Relaxed structures from a DFT study of an O vacancy holding one H in amorphous In2O3 (in cells of 150 atoms)

They can include metastable forms and reference structures, such as a clean host or a free molecule. Learned potentials proposed many of the starting structures, and made any amorphous part.

A periodic cell (HIn60O89, charge +1), relaxed in r2SCAN:
150
Lattice="12.608 0 0 0 12.608 0 0 0 12.608" pbc="T T T"
O 11.009 7.257 0.226
In 7.52 9.335 0.195
O 2.317 3.159 0.432
O 4.152 11.277 0.416
O 9.466 0.144 0.553
In 11.967 5.355 0.608
In 11.075 1.538 0.8
O 6.752 0.874 0.887
O 4.195 5.458 1.006
O 2.899 8.153 1.065
In 6.076 6.464 1.151
O 8.254 6.691 1.182
In 10.626 11.008 1.325
O 12.072 3.282 1.49
In 8.546 4.582 1.624
In 4.514 9.468 1.637
O 9.065 9.541 1.563
O 12.102 12.521 1.577
In 4.667 3.325 1.657
O 6.508 10.325 1.739
O 1.776 10.926 1.762
O 9.433 2.633 1.891
O 1.21 5.669 1.873
In 1.032 8.989 1.883
In 5.349 12.317 1.95
In 10.043 7.704 2.068
O 6.488 4.462 2.231
In 8.341 0.899 2.328
In 1.434 3.488 2.301
O 11.05 5.784 2.513
In 3.193 6.478 2.59
O 11.656 9.149 2.562
O 4.475 1.53 2.67
O 5.192 7.664 2.682
In 0.957 12.213 3.097
In 10.83 3.682 3.245
O 3.257 4.127 3.229
O 4.298 10.922 3.154
O 9.599 11.821 3.166
In 7.975 10.399 3.251
O 1.452 1.63 3.422
O 1.621 7.823 3.546
O 6.977 12.422 3.502
O 8.946 4.759 3.725
In 0.232 6.164 3.716
O 9.393 8.177 4.032
O 0.113 4.055 4.097
O 10.874 1.904 4.439
In 6.836 4.368 4.396
O 12.273 11.142 4.435
In 3.441 1.53 4.473
O 7.766 2.466 4.454
O 3.928 6.514 4.715
In 5.623 7.927 4.752
In 11.348 9.1 4.762
O 6.833 9.763 4.823
O 2.269 12.151 4.9
O 7.078 6.354 5.115
In 9.421 6.352 5.094
In 10.565 12.264 5.061
In 0.362 2.22 5.21
O 11.528 6.938 5.167
In 4.108 11.09 5.166
In 6.844 0.82 5.319
O 5.194 3.486 5.365
In 3.331 4.622 5.376
O 4.848 0.421 5.599
O 1.493 5.859 5.599
In 2.26 7.843 5.605
O 3.943 9.062 5.554
In 9.388 2.608 5.758
O 9.973 10.311 5.847
O 2.432 2.706 5.888
O 8.862 0.428 6.028
O 10.29 4.55 6.13
O 0.62 9.168 6.194
In 0.84 11.377 6.248
O 12.265 0.545 6.33
In 7.986 9.932 6.522
In 12.356 5.348 6.672
O 6.168 8.295 6.914
O 0.04 3.266 6.981
O 7.383 4.459 7.143
In 7.007 6.5 7.325
O 9.103 6.643 7.299
O 4.11 11.089 7.345
O 6.665 1.45 7.408
In 5.653 3.346 7.464
O 3.827 4.602 7.544
In 4.488 9.165 7.796
O 7.131 11.401 7.841
O 9.474 2.423 7.862
O 2.772 7.91 7.868
In 5.155 0.098 8.009
O 12.054 7.012 7.961
In 2.127 3.058 8.079
In 9.328 4.592 8.119
In 8.623 0.43 8.186
In 11.592 1.939 8.213
O 1.31 10.959 8.199
O 8.607 9.136 8.313
In 0.752 8.883 8.396
O 3.351 1.242 8.53
O 1.238 5.044 8.457
In 10.266 7.996 8.478
O 10.746 0.106 8.589
In 2.977 6.04 8.817
H 6.043 6.472 9.016
O 0.777 1.848 9.269
O 11.101 4.081 9.259
O 11.513 9.526 9.348
O 5.524 3.145 9.489
In 1.729 12.546 9.452
O 5.499 9.314 9.685
In 7.581 10.235 9.684
In 12.381 5.775 9.812
O 8.504 4.834 10.058
O 8.758 12.027 10.081
O 5.372 0.116 10.156
O 0.943 7.638 10.202
In 10.998 11.503 10.227
O 2.745 3.533 10.259
O 10.587 6.952 10.281
In 4.177 1.865 10.568
O 3.689 6.585 10.741
In 5.88 7.413 10.684
O 2.889 10.171 10.825
In 9.975 3.352 10.907
In 6.769 3.805 10.948
O 0.326 11.882 10.909
O 7.941 8.247 11.014
In 4.82 10.934 11.093
O 8.204 2.281 11.182
O 2.495 0.732 11.338
In 1.034 2.607 11.333
In 11.674 8.623 11.367
O 11.556 2.086 11.478
O 0.484 4.826 11.545
In 8.971 6.442 11.573
In 2.432 8.255 11.568
O 6.911 10.912 11.575
In 7.806 0.293 11.776
O 6.672 5.734 11.802
In 3.287 4.704 11.898
O 10.548 10.319 11.918
O 5.004 3.203 12.147
In 1.818 11.403 12.329
O 0.744 9.27 12.44
O 9.856 4.7 12.543
O 5.608 8.28 12.602

A periodic cell (HIn60O89, charge +1), relaxed in HSE06:
150
Lattice="12.608 0 0 0 12.608 0 0 0 12.608" pbc="T T T"
O 10.989 7.24 0.226
In 7.532 9.341 0.169
O 2.277 3.198 0.413
O 4.178 11.266 0.399
O 9.499 0.142 0.534
In 11.96 5.344 0.627
In 11.097 1.538 0.825
O 6.793 0.821 0.857
O 4.193 5.424 1.088
O 2.906 8.186 1.066
In 6.083 6.449 1.152
O 8.255 6.653 1.184
In 10.629 10.996 1.331
O 12.079 3.286 1.521
In 8.556 4.56 1.647
In 4.548 9.473 1.611
O 9.056 9.525 1.557
O 12.068 12.523 1.63
In 4.707 3.304 1.675
O 6.53 10.342 1.702
O 1.747 10.958 1.722
O 9.441 2.611 1.919
O 1.28 5.638 1.941
In 1.022 9.03 1.877
In 5.371 12.3 1.928
In 10.046 7.695 2.064
O 6.508 4.444 2.246
In 8.362 0.864 2.287
In 1.449 3.468 2.313
O 11.095 5.791 2.515
O 11.646 9.17 2.537
O 4.508 1.484 2.596
In 3.185 6.586 2.555
O 5.224 7.685 2.665
O 4.34 10.896 3.136
In 0.947 12.204 3.111
In 7.958 10.415 3.226
O 9.589 11.806 3.153
In 10.851 3.681 3.262
O 3.288 3.826 3.326
O 1.435 1.61 3.442
O 1.578 7.862 3.539
O 6.998 12.444 3.497
O 8.981 4.759 3.725
In 0.252 6.154 3.732
O 9.445 8.133 4.029
O 0.121 4.052 4.122
In 3.467 1.684 4.39
In 6.838 4.391 4.403
O 12.247 11.128 4.436
O 10.875 1.916 4.456
O 7.743 2.515 4.534
O 3.894 6.497 4.615
In 5.616 7.929 4.74
In 11.343 9.095 4.745
O 6.907 9.701 4.807
O 2.217 12.096 4.888
In 10.557 12.266 5.046
In 9.447 6.337 5.108
O 7.082 6.353 5.117
In 4.061 11.127 5.125
In 0.375 2.213 5.232
O 11.55 6.926 5.174
In 6.82 0.84 5.31
O 5.2 3.563 5.406
In 3.321 4.644 5.395
O 4.804 0.475 5.501
O 3.929 9.07 5.513
O 1.504 5.888 5.62
In 2.243 7.874 5.59
In 9.397 2.607 5.765
O 9.986 10.312 5.837
O 2.428 2.726 5.916
O 8.855 0.431 6.014
O 10.273 4.55 6.158
O 0.609 9.169 6.212
In 0.813 11.374 6.248
O 12.249 0.538 6.321
In 8.02 9.955 6.504
In 12.356 5.355 6.675
O 6.115 8.267 6.887
O 0.023 3.275 6.985
O 7.353 4.503 7.245
In 7.022 6.533 7.324
O 9.106 6.639 7.306
O 4.179 11.095 7.28
O 6.615 1.449 7.387
In 5.643 3.37 7.486
O 3.811 4.63 7.57
In 4.482 9.175 7.773
O 7.173 11.409 7.813
O 9.456 2.419 7.858
O 2.777 7.924 7.862
In 5.113 0.129 7.994
O 12.027 7.002 7.968
In 2.125 3.076 8.086
In 9.307 4.587 8.141
In 8.641 0.424 8.165
In 11.58 1.975 8.23
O 1.318 10.975 8.196
O 8.579 9.11 8.295
In 0.742 8.897 8.396
O 3.319 1.251 8.532
O 1.226 5.048 8.476
In 10.251 7.992 8.493
O 10.757 0.146 8.631
In 2.947 6.067 8.832
H 6.027 6.505 9.029
O 0.764 1.883 9.282
O 11.072 4.073 9.273
O 11.501 9.519 9.351
In 1.691 12.581 9.447
O 5.523 3.114 9.505
In 7.565 10.249 9.64
O 5.5 9.317 9.665
In 12.358 5.785 9.805
O 5.317 0.092 10.12
O 8.511 4.833 10.097
O 8.763 12.017 10.056
O 0.954 7.639 10.168
In 11.012 11.494 10.226
O 2.749 3.542 10.28
O 10.581 6.964 10.292
In 4.157 1.853 10.565
In 5.899 7.415 10.684
O 3.663 6.565 10.768
In 9.977 3.352 10.936
In 6.772 3.793 10.944
O 2.907 10.141 10.857
O 0.339 11.855 10.904
O 7.948 8.215 11.028
In 4.83 10.922 11.078
O 8.21 2.279 11.183
O 2.49 0.725 11.326
In 1.023 2.667 11.33
In 11.658 8.615 11.377
O 11.566 2.111 11.518
O 0.404 4.843 11.543
O 6.925 10.902 11.535
In 8.98 6.428 11.595
In 2.418 8.24 11.562
In 7.856 0.279 11.76
O 6.62 5.709 11.804
In 3.36 4.681 11.917
O 10.571 10.325 11.922
O 5.005 3.189 12.163
In 1.855 11.41 12.302
O 0.737 9.208 12.438
O 9.849 4.684 12.57
O 5.632 8.265 12.601

A periodic cell (HIn60O89, net moment 1 μB), relaxed in r2SCAN:
150
Lattice="12.608 0 0 0 12.608 0 0 0 12.608" pbc="T T T"
O 11.003 7.309 0.238
In 7.622 9.182 0.26
O 9.376 0.294 0.462
O 2.323 3.137 0.509
O 4.184 11.204 0.466
In 11.997 5.409 0.6
In 11.016 1.649 0.81
O 6.653 0.865 0.87
O 4.136 5.47 0.95
O 2.942 8.184 1.061
In 10.466 11.22 1.132
In 6.055 6.403 1.168
O 8.238 6.95 1.223
In 8.405 4.598 1.396
In 4.541 3.289 1.536
O 12.052 3.331 1.501
O 12.044 12.568 1.484
O 9.224 9.611 1.628
In 4.586 9.403 1.69
O 9.359 2.707 1.837
O 6.578 10.203 1.758
O 1.746 10.977 1.784
O 1.199 5.731 1.883
In 1.131 8.995 1.959
In 5.298 12.296 1.977
In 10.055 7.686 2.131
O 6.366 4.412 2.207
In 8.241 0.989 2.298
In 1.38 3.562 2.351
O 11.038 5.791 2.493
In 3.247 6.427 2.649
O 4.401 1.521 2.664
O 5.229 7.587 2.741
O 11.929 8.512 2.897
O 9.541 11.952 3.081
In 0.858 12.264 3.058
In 10.735 3.791 3.214
O 3.239 4.17 3.233
O 4.323 10.862 3.192
In 8.007 10.424 3.281
O 1.381 1.653 3.417
O 6.928 12.419 3.481
O 8.821 4.862 3.553
O 1.857 7.817 3.576
In 0.175 6.349 3.669
O 0.045 4.15 4.1
O 9.345 8.145 4.102
In 6.801 4.32 4.247
O 12.193 11.149 4.336
O 10.839 1.959 4.359
O 7.767 2.432 4.366
In 3.349 1.442 4.465
O 4.043 6.448 4.828
In 5.703 7.847 4.831
O 6.826 9.738 4.807
In 11.299 9.033 4.875
O 2.246 12.095 4.858
In 10.518 12.29 4.975
In 9.307 6.313 5.124
In 0.294 2.309 5.184
In 4.11 11.044 5.209
In 6.782 0.838 5.284
O 11.451 6.813 5.266
O 5.269 3.462 5.382
In 3.346 4.569 5.382
O 7.055 6.144 5.357
O 1.538 5.887 5.549
O 4.8 0.399 5.604
In 2.295 7.858 5.641
O 4.035 9.006 5.604
In 9.364 2.543 5.731
O 9.876 10.356 5.729
O 2.378 2.67 5.873
O 8.836 0.441 6.001
O 10.055 4.504 6.076
O 0.517 9.188 6.131
In 0.759 11.395 6.176
O 12.21 0.587 6.252
In 7.944 9.896 6.549
In 12.45 5.415 6.648
O 12.576 3.348 6.971
O 6.385 8.323 6.984
O 6.675 1.466 7.349
O 8.997 6.571 7.423
O 4.178 11.026 7.388
In 5.701 3.41 7.465
O 3.784 4.41 7.539
In 6.877 6.4 7.563
O 2.549 8.065 7.836
In 4.519 9.06 7.798
O 9.444 2.471 7.866
O 7.118 11.413 7.862
O 12.025 6.992 7.986
In 5.192 0.076 8.058
In 2.158 3.059 8.128
H 4.678 7.024 8.053
O 1.232 11.006 8.126
In 8.592 0.446 8.169
In 11.6 1.945 8.201
In 9.554 4.625 8.157
O 8.772 9.304 8.344
In 0.692 8.932 8.382
O 10.716 0.126 8.53
O 1.369 5.133 8.457
In 10.234 7.945 8.544
O 3.378 1.148 8.592
In 3.178 6.136 8.672
O 0.792 1.801 9.218
O 11.238 4.045 9.314
O 11.49 9.53 9.339
O 5.609 2.908 9.423
In 1.762 12.5 9.434
O 6.184 5.835 9.464
O 5.522 9.326 9.706
In 7.609 10.239 9.723
In 12.51 5.794 9.829
O 8.642 4.796 10.011
In 10.976 11.505 10.147
O 8.728 12.08 10.069
O 5.457 0.092 10.254
O 2.713 3.433 10.288
O 10.652 6.911 10.305
O 0.854 7.731 10.28
In 4.197 1.844 10.618
In 5.826 7.442 10.667
In 6.735 3.94 10.764
O 3.591 6.622 10.758
O 2.893 10.206 10.838
In 9.965 3.323 10.912
O 0.308 11.855 10.86
O 7.942 8.166 10.999
O 8.15 2.329 11.147
In 4.864 10.891 11.153
O 2.475 0.694 11.38
In 1.068 2.491 11.357
In 11.698 8.649 11.382
O 11.591 2.097 11.482
O 0.673 4.901 11.598
In 9.042 6.429 11.584
In 2.412 8.281 11.585
O 6.977 10.823 11.646
In 7.66 0.352 11.698
O 10.488 10.336 11.834
In 3.05 4.783 11.88
O 4.949 3.267 12.056
O 7.162 5.315 12.264
In 1.768 11.382 12.332
O 9.99 4.719 12.529
O 0.73 9.322 12.526
O 5.646 8.163 12.606

A periodic cell (HIn60O89, net moment 1 μB), relaxed in HSE06:
150
Lattice="12.608 0 0 0 12.608 0 0 0 12.608" pbc="T T T"
O 11.021 7.311 0.248
In 7.618 9.176 0.247
O 9.386 0.295 0.465
O 2.291 3.149 0.502
O 4.203 11.205 0.47
In 11.997 5.41 0.609
In 11.017 1.653 0.822
O 6.672 0.826 0.863
O 4.136 5.467 0.956
O 2.947 8.195 1.069
In 10.452 11.218 1.132
In 6.059 6.397 1.161
O 8.25 6.927 1.224
In 8.409 4.6 1.411
O 12.045 3.331 1.514
O 12.002 12.571 1.514
In 4.542 3.308 1.552
O 9.214 9.609 1.621
In 4.593 9.402 1.686
O 6.576 10.189 1.735
O 9.351 2.697 1.843
O 1.709 10.989 1.759
O 1.2 5.725 1.893
In 1.134 8.997 1.957
In 5.282 12.312 1.975
In 10.064 7.686 2.128
O 6.368 4.419 2.226
In 8.239 0.984 2.288
In 1.376 3.562 2.352
O 11.049 5.792 2.497
In 3.248 6.429 2.646
O 4.379 1.53 2.65
O 5.234 7.586 2.728
O 11.936 8.529 2.895
In 0.839 12.265 3.05
O 9.517 11.947 3.084
In 10.742 3.791 3.212
O 3.232 4.168 3.231
O 4.345 10.859 3.188
In 7.974 10.45 3.251
O 1.366 1.645 3.422
O 6.918 12.436 3.474
O 8.835 4.848 3.551
O 1.849 7.807 3.57
In 0.179 6.335 3.671
O 0.052 4.143 4.089
O 9.403 8.103 4.11
In 6.812 4.334 4.26
O 12.184 11.171 4.339
O 10.832 1.974 4.367
O 7.745 2.442 4.396
In 3.323 1.438 4.453
O 4.045 6.45 4.806
In 5.704 7.841 4.821
O 6.889 9.686 4.79
In 11.305 9.019 4.872
O 2.233 12.084 4.851
In 10.502 12.279 4.973
In 9.329 6.293 5.126
In 0.285 2.321 5.186
In 4.088 11.049 5.195
In 6.769 0.844 5.286
O 11.481 6.784 5.276
O 5.28 3.513 5.408
In 3.355 4.576 5.379
O 7.075 6.155 5.35
O 4.788 0.402 5.556
O 1.559 5.893 5.559
In 2.296 7.866 5.625
O 4.033 9.012 5.587
In 9.354 2.539 5.726
O 9.897 10.344 5.744
O 2.378 2.68 5.863
O 8.829 0.441 5.994
O 9.996 4.491 6.087
O 0.511 9.199 6.124
O 12.203 0.596 6.247
In 0.742 11.405 6.17
In 7.961 9.882 6.542
In 12.489 5.438 6.672
O 12.558 3.369 6.96
O 6.361 8.309 6.965
O 6.641 1.458 7.348
O 9.013 6.561 7.44
O 4.221 11.024 7.359
In 5.688 3.418 7.479
O 3.77 4.428 7.547
In 6.905 6.413 7.558
O 2.54 8.073 7.811
In 4.518 9.061 7.784
O 7.15 11.411 7.839
O 9.446 2.454 7.856
O 12.017 6.997 8.001
In 5.181 0.076 8.061
In 2.164 3.073 8.133
O 1.237 11.02 8.113
In 8.608 0.44 8.156
In 11.598 1.957 8.187
In 9.545 4.607 8.161
H 4.67 7.07 8.167
O 8.737 9.258 8.348
In 0.686 8.94 8.372
O 1.361 5.141 8.472
O 10.724 0.145 8.561
O 3.369 1.158 8.582
In 10.226 7.936 8.569
In 3.156 6.155 8.68
O 0.786 1.823 9.203
O 11.224 4.047 9.317
O 11.486 9.524 9.336
O 5.602 2.928 9.438
In 1.743 12.53 9.417
O 6.223 5.867 9.46
O 5.532 9.342 9.695
In 7.601 10.262 9.696
In 12.5 5.804 9.839
O 8.647 4.78 10.02
In 10.997 11.494 10.139
O 8.724 12.082 10.056
O 5.414 0.078 10.232
O 2.704 3.429 10.296
O 10.649 6.916 10.325
O 0.854 7.745 10.27
In 4.188 1.844 10.615
In 5.84 7.464 10.643
In 6.749 3.928 10.774
O 3.564 6.6 10.769
O 0.328 11.838 10.84
In 9.973 3.329 10.925
O 2.923 10.172 10.876
O 7.951 8.149 11.022
O 8.166 2.321 11.147
In 4.876 10.891 11.162
O 2.465 0.696 11.362
In 1.068 2.5 11.358
In 11.705 8.644 11.389
O 11.601 2.117 11.509
O 0.653 4.92 11.6
In 9.036 6.414 11.594
In 2.409 8.261 11.593
O 6.989 10.819 11.624
In 7.698 0.345 11.703
O 10.532 10.352 11.837
In 3.058 4.768 11.885
O 4.93 3.249 12.072
O 7.169 5.278 12.285
In 1.779 11.361 12.306
O 9.989 4.719 12.538
O 0.74 9.298 12.526
O 5.655 8.139 12.59

A periodic cell (HIn60O89, charge -1), relaxed in r2SCAN:
150
Lattice="12.608 0 0 0 12.608 0 0 0 12.608" pbc="T T T"
O 5.571 8.255 0.005
In 7.502 9.312 0.195
O 11.333 7.344 0.365
O 2.314 3.084 0.471
O 4.179 11.254 0.462
O 9.483 0.172 0.573
In 11.984 5.354 0.63
In 11.064 1.567 0.777
O 6.784 0.832 0.954
O 4.143 5.399 0.956
In 6.044 6.407 1.109
O 8.278 6.715 1.091
O 2.855 8.154 1.067
In 10.619 11.045 1.313
O 12.09 3.292 1.489
O 9.082 9.551 1.529
O 12.146 12.542 1.522
In 4.645 3.29 1.574
In 8.598 4.611 1.588
In 4.499 9.432 1.656
O 6.512 10.23 1.785
O 1.795 10.924 1.812
O 9.476 2.668 1.85
O 1.242 5.635 1.892
In 1.006 8.986 1.887
In 10.079 7.72 2.028
In 5.383 12.265 1.998
O 6.52 4.471 2.156
In 1.442 3.461 2.338
In 8.327 0.951 2.417
O 11.053 5.775 2.527
In 3.202 6.441 2.601
O 11.644 9.24 2.57
O 4.476 1.502 2.651
O 5.159 7.593 2.667
In 0.938 12.206 3.117
O 3.282 4.104 3.233
O 4.298 10.873 3.182
O 9.612 11.853 3.158
In 10.842 3.674 3.261
In 8.019 10.354 3.283
O 1.441 1.608 3.443
O 1.622 7.811 3.55
O 6.977 12.318 3.551
O 8.976 4.747 3.715
In 0.229 6.162 3.75
O 9.36 8.168 3.965
O 0.142 4.044 4.086
O 7.799 2.314 4.167
In 6.91 4.287 4.352
In 3.461 1.516 4.46
O 10.873 1.937 4.504
O 12.247 11.175 4.472
O 3.918 6.495 4.742
In 5.644 7.884 4.749
In 11.306 9.133 4.743
O 6.816 9.705 4.817
O 2.285 12.117 4.902
O 7.083 6.324 5.046
In 9.426 6.36 5.101
O 11.525 7.031 5.141
In 10.534 12.292 5.074
In 0.39 2.254 5.24
In 4.135 11.064 5.19
In 6.834 0.852 5.301
O 5.248 3.457 5.34
In 3.376 4.581 5.389
O 4.851 0.408 5.603
O 1.49 5.85 5.613
In 2.273 7.832 5.621
O 3.983 9.026 5.582
O 9.86 10.329 5.743
In 9.322 2.664 5.766
O 2.457 2.676 5.872
O 8.864 0.513 6.034
O 10.48 4.621 6.115
O 0.64 9.178 6.188
O 12.308 0.555 6.333
In 0.863 11.369 6.252
O 7.847 4 6.513
In 7.915 9.86 6.559
In 12.419 5.346 6.767
O 6.265 8.288 6.988
O 0.137 3.248 7.063
In 6.849 6.282 7.257
O 9.015 6.652 7.29
O 6.673 1.488 7.394
In 5.881 3.538 7.434
O 4.132 11.085 7.36
O 3.778 4.503 7.551
In 4.535 9.149 7.807
O 7.114 11.429 7.831
O 2.769 7.928 7.892
In 5.157 0.143 8
O 9.623 2.41 7.968
In 9.389 4.613 8.03
O 12.026 7.042 7.99
In 11.659 1.772 8.137
In 2.151 3.069 8.131
In 8.615 0.452 8.178
O 1.293 10.945 8.208
In 0.722 8.876 8.382
O 8.729 9.314 8.363
O 1.306 5.136 8.533
In 10.213 7.97 8.52
O 10.731 12.563 8.471
O 3.337 1.204 8.576
In 3.142 6.05 8.822
H 5.203 6.741 9.112
O 0.786 1.779 9.272
O 11.129 4.271 9.278
O 11.498 9.527 9.341
O 5.558 3.148 9.43
In 1.789 12.479 9.479
O 5.476 9.448 9.718
In 7.552 10.3 9.699
O 8.453 4.797 9.944
In 12.427 5.853 9.864
O 8.744 12.11 10.095
O 5.4 0.159 10.163
In 10.976 11.478 10.186
O 2.727 3.495 10.338
O 0.841 7.749 10.261
O 10.54 7.008 10.378
In 4.203 1.909 10.581
In 5.748 7.467 10.68
In 9.99 3.39 10.82
O 2.852 10.286 10.829
O 3.434 6.603 10.88
O 0.28 11.966 10.914
In 6.743 3.775 10.953
O 7.84 8.252 10.963
In 4.811 11.014 11.125
O 8.248 2.327 11.254
In 1.072 2.438 11.341
O 2.514 0.701 11.38
In 11.675 8.663 11.383
O 11.574 2.156 11.47
In 8.818 6.401 11.454
O 0.621 4.913 11.607
In 2.382 8.359 11.57
O 6.927 10.939 11.621
O 6.648 5.747 11.73
In 7.823 0.329 11.822
O 10.517 10.339 11.903
In 2.829 4.855 11.99
O 5.121 3.044 12.157
In 1.739 11.443 12.381
O 9.891 4.775 12.467
O 0.736 9.418 12.456

A periodic cell (HIn60O89, charge -1), relaxed in HSE06:
150
Lattice="12.608 0 0 0 12.608 0 0 0 12.608" pbc="T T T"
In 7.516 9.325 0.171
O 11.342 7.336 0.385
O 4.196 11.247 0.434
O 2.266 3.084 0.463
O 9.512 0.184 0.572
In 11.994 5.35 0.658
In 11.079 1.576 0.823
O 6.822 0.796 0.933
O 4.122 5.378 1.011
In 6.05 6.392 1.107
O 8.288 6.686 1.102
O 2.858 8.185 1.076
In 10.615 11.052 1.334
O 12.099 3.302 1.531
O 9.071 9.545 1.532
In 4.685 3.29 1.553
In 8.616 4.608 1.618
In 4.527 9.443 1.628
O 12.098 12.563 1.622
O 6.52 10.254 1.736
O 1.76 10.965 1.777
O 9.486 2.668 1.879
In 0.992 9.035 1.888
O 1.301 5.607 1.97
In 10.081 7.717 2.027
In 5.388 12.262 1.97
O 6.539 4.47 2.159
In 8.317 0.965 2.417
In 1.456 3.437 2.361
O 11.084 5.771 2.541
O 4.532 1.493 2.561
In 3.188 6.55 2.562
O 5.184 7.614 2.642
O 11.629 9.262 2.553
In 7.983 10.389 3.247
O 4.326 10.859 3.155
O 9.573 11.861 3.151
In 0.942 12.201 3.153
In 10.866 3.677 3.29
O 3.316 3.848 3.314
O 1.477 1.59 3.484
O 1.576 7.852 3.545
O 6.964 12.327 3.542
O 8.998 4.736 3.735
In 0.242 6.157 3.775
O 9.4 8.108 3.966
O 0.161 4.041 4.117
O 7.768 2.31 4.168
In 3.576 1.785 4.377
In 6.92 4.29 4.369
O 10.874 1.952 4.524
O 12.194 11.156 4.481
O 3.874 6.496 4.644
In 5.641 7.89 4.729
In 11.274 9.121 4.726
O 6.882 9.646 4.784
O 2.191 11.989 4.907
O 7.062 6.318 5.037
In 9.449 6.34 5.124
In 4.064 11.113 5.143
In 10.509 12.285 5.052
O 11.543 7.033 5.151
In 6.809 0.841 5.294
In 0.43 2.245 5.259
O 5.23 3.505 5.353
In 3.353 4.639 5.426
O 4.792 0.47 5.495
O 3.976 9.039 5.545
O 1.491 5.894 5.647
In 2.253 7.88 5.605
O 9.849 10.32 5.738
In 9.316 2.654 5.758
O 2.467 2.721 5.903
O 8.857 0.517 6.017
O 10.489 4.629 6.144
O 0.619 9.164 6.226
O 12.299 0.556 6.328
In 0.8 11.341 6.269
O 7.865 3.972 6.502
In 7.924 9.845 6.544
In 12.418 5.35 6.785
O 6.245 8.283 6.955
O 0.137 3.249 7.07
In 6.832 6.285 7.247
O 9.002 6.63 7.301
O 4.203 11.102 7.293
O 6.631 1.484 7.356
In 5.884 3.572 7.44
O 3.757 4.548 7.576
In 4.544 9.168 7.774
O 7.165 11.435 7.796
O 2.789 7.947 7.889
In 5.12 0.181 7.98
O 9.632 2.39 7.951
In 9.378 4.593 8.037
O 11.994 7.029 8.014
In 11.66 1.76 8.11
In 2.139 3.086 8.138
In 8.64 0.437 8.153
O 1.294 10.945 8.216
In 0.698 8.877 8.393
O 8.692 9.267 8.36
O 10.747 12.561 8.496
O 3.305 1.216 8.565
O 1.283 5.141 8.555
In 10.187 7.948 8.552
In 3.099 6.082 8.831
H 5.227 6.759 9.154
O 0.762 1.784 9.275
O 11.102 4.276 9.308
O 5.569 3.112 9.42
O 11.475 9.513 9.358
In 1.763 12.504 9.459
O 5.499 9.463 9.685
In 7.549 10.332 9.656
In 12.408 5.854 9.882
O 8.454 4.786 9.957
O 5.341 0.137 10.119
O 8.75 12.117 10.079
O 0.834 7.757 10.245
In 10.999 11.465 10.194
O 2.705 3.473 10.351
O 10.53 7.01 10.409
In 4.194 1.905 10.566
In 5.801 7.483 10.675
In 9.997 3.389 10.85
In 6.743 3.765 10.936
O 3.395 6.568 10.89
O 2.885 10.23 10.851
O 0.299 11.951 10.915
O 7.859 8.226 10.986
In 4.827 10.999 11.103
O 8.254 2.33 11.253
In 1.077 2.403 11.345
O 2.517 0.685 11.358
In 11.671 8.655 11.403
O 11.592 2.183 11.528
In 8.816 6.373 11.474
O 0.621 4.984 11.639
In 2.374 8.328 11.568
O 6.947 10.939 11.583
O 6.649 5.725 11.742
In 7.882 0.323 11.823
O 10.553 10.352 11.923
In 2.818 4.832 12
O 5.108 3.052 12.135
In 1.782 11.413 12.345
O 9.894 4.765 12.49
O 0.749 9.387 12.452
O 5.593 8.239 12.604
